With GGA-PBE, we obtain for anti-NiAs-type NbN (initial space group P63/mmc) a density of states at the Fermi level of 0.198 states/eV per atom and a mean Fermi velocity of 4.546 10⁵ m/s. Calculations on rhombohedral TlAuNBi [No. 160] (at 3 GPa) with r²SCAN yield a density of states at the Fermi level of 0.610 states/eV per atom and a mean Fermi velocity of 7.256 10⁵ m/s. With AM05, we obtain for trigonal Sn4CuAu3 [No. 164] (+2% isotropic strain within the (0001) plane) a density of states at the Fermi level of 0.345 states/eV per atom, an energy relative to the unstrained cell of 8.137 meV/atom and a mean in-plane stress, positive in tension of 2.835 GPa. Calculations on PbGe [F-43m] (at 4.5 GPa) with DFT-LDA yield a density of states at the Fermi level of 0.165 states/eV per atom. With DFT-LDA, we obtain for NbW [I41/amd] a density of states at the Fermi level of 0.646 states/eV per atom. Calculations on rhombohedral Si2CGe [No. 160] ([0001] axis strained uniaxially by -1.5%) with GGA-PBE yield a density of states at the Fermi level of 0.210 states/eV per atom, a mean Fermi velocity of 6.683 10⁵ m/s, an energy relative to the unstrained cell of 1.991 meV/atom and a uniaxial stress, positive in tension of -2.607 GPa. Calculations on orthorhombic CuZnAlBi2 [No. 47] with r²SCAN yield a density of states at the Fermi level of 0.414 states/eV per atom. Calculations on NiZnSn2 [P-3m1] (-2% biaxial strain in the (0001) plane) with GGA-PBE yield a density of states at the Fermi level of 0.416 states/eV per atom, a mean Fermi velocity of 8.448 10⁵ m/s and a mean in-plane stress, positive in tension of -3.228 GPa. Calculations on WC-type MoP with GGA-PBE yield a density of states at the Fermi level of 0.379 states/eV per atom and a mean Fermi velocity of 6.336 10⁵ m/s. Calculations on WC-type MoN [P-6m2] with GGA-PBE yield a density of states at the Fermi level of 0.552 states/eV per atom and a mean Fermi velocity of 6.245 10⁵ m/s. Calculations on HfReS2Se2 [P3m1] (on the lattice of MoReS2Se2) with GGA-PBEsol yield a density of states at the Fermi level of 0.810 states/eV per atom. Calculations on cubic NiS [No. 225] (-1% isotropic strain within the (001) plane) with revPBE yield a density of states at the Fermi level of 0.715 states/eV per atom, a mean Fermi velocity of 6.469 10⁵ m/s, an energy relative to the unstrained cell of 2.105 meV/atom and a mean in-plane stress, positive in tension of -3.029 GPa. Calculations on NiSi2 [Fm-3m] (-1.5% biaxial strain in the (111) plane) with GGA-PBE yield a density of states at the Fermi level of 0.303 states/eV per atom, a mean Fermi velocity of 6.405 10⁵ m/s, an energy relative to the unstrained cell of 4.699 meV/atom and a mean in-plane stress, positive in tension of -4.095 GPa. With DFT-LDA, we obtain for HfCoVSi2 [I-4m2] (on the lattice of HfCoNiSi2) a density of states at the Fermi level of 0.879 states/eV per atom, a spin polarisation near the Fermi level of -7.12 % and a largest spin moment on one atom of 0.568 μB. With PBEsol+D3(BJ), we obtain for ZnSiN2 [P-6m2] a density of states at the Fermi level of 0.257 states/eV per atom and a mean Fermi velocity of 5.474 10⁵ m/s. Calculations on monoclinic AgCuAl2 [No. 10] (-1.2% isotropic strain within the (001) plane) with GGA-PBE yield a density of states at the Fermi level of 0.327 states/eV per atom, a mean Fermi velocity of 9.109 10⁵ m/s, an energy relative to the unstrained cell of 1.741 meV/atom and a mean in-plane stress, positive in tension of -1.422 GPa.